First-principles data

When Cs3CoFeO5 (R3m) is calculated with the learned potential PET-OMATPES, the ΔE_MLIP (lowest alternative structure found minus the crystal, each at its MLIP-relaxed geometry) is 0.0 meV/atom.